| Formula | Space group | System | Method | Result |
|---|---|---|---|---|
| ordered Ta₀.₅Nb₀.₅O₂ | Pmn2₁ | - | DFT-r2SCAN | first-shell Ta bond distance (max.) 2.067 Å |
| Te₂SeSO₈ | Cm | uniaxially strained by -2.4% along [100], zero transverse strain | mBEEF | mh* (harmonic average over directions) 3.316 m0 |
| Ba₂PbWO₆ | C2/m | - | PET-OMAD-S+D3(BJ) (machine-learned potential) | min. optical phonon freq. at Γ (imag. as negative) 75.98 cm⁻¹ |
| Hf₂TaW₆ | C2/m | cell parameters taken from Ti₂TaW₆ | HSE12 | density of states N(E) averaged over approximately EF ± 0.2 eV 0.521 states/eV per atom |
| Pb2CGe | R3m | - | DFT-PBEsol | density of states N(E) averaged over approximately EF ± 0.2 eV 0.262 states/eV per atom; ⟨vF⟩ 5.623 10⁵ m/s |
| La₂LuNiAl₃Ge₂ | Amm2 | uniaxial [010] strain of +2% | MACE-MPA-0 (machine-learned potential) | volume 21.1 Å3/atom |
| NaZnAs | P6₃/mmc | - | DFT-PBEsol | calculated Eg^dir 0.438 eV |
| FePt₆Cu | I4/mmm | - | BEEF-vdW | density of states N(E) averaged over approximately EF ± 0.4 eV 0.985 states/eV per atom; highest spin magnetic moment among all atomic sites 3.121 μ_B |